- orthorhombic YOF (yttrium oxyfluoride) [No. 61], (100) slab: r2SCAN ionization energy 6.88 eV
- tetragonal GeHg2Se4 (101) surface [No. 121]: r2SCAN+rVV10 ionization energy 6.05 eV
- chalcopyrite MgSiAs2 [I-42d], (110) surface: r2SCAN+rVV10 ionization energy 5.49 eV
- trigonal Cd2KLaS2Te2 (01-13) surface [No. 164]: r2SCAN+rVV10 ionization energy 4.16 eV
- cubic AsKNa2 (111) surface [No. 225]: r2SCAN+rVV10 ionization energy 2.02 eV
- monoclinic CaNb2O6 (calcium metaniobate) [No. 12], (10-1) slab: r2SCAN ionization energy 7.03 eV
- orthorhombic MgO8Sb2Ti (100) surface [No. 71]: r2SCAN ionization energy 8.00 eV
- YSi8O [R-3m], (0001) surface: r2SCAN ionization energy 3.19 eV
- rhombohedral CaO2V (10-14) surface [No. 166]: r2SCAN ionization energy 1.52 eV
- normal spinel magnesium orthostannate (110) surface: r2SCAN ionization energy 5.90 eV
- tetragonal CsGaLuO4Rb (100) surface [No. 82]: r2SCAN ionization energy 3.42 eV
- SrNiO3 [C2/c], (110) surface, no spin: r2SCAN+rVV10 ionization energy 4.76 eV